Simulation summary

We ran phonons alone in r2SCAN, at 300 K on Y5Mg4Ru4 (I4/m, no. 87) and found that its r2SCAN electron mean free path at 300 K, including any spin-orbit correction is 6.3 nm and its electron-phonon resistivity ρe-ph at T = 300 K is 42.90 uOhm cm. When Sc3Mg2Zr (P4/mmm) is calculated with phonons alone in r2SCAN, at 300 K, the r2SCAN electron mean free path at 300 K, including any spin-orbit correction is 5.0 nm and the phonon-limited electrical resistivity at 300 K (r2SCAN, including any spin-orbit correction) is 44.20 uOhm cm.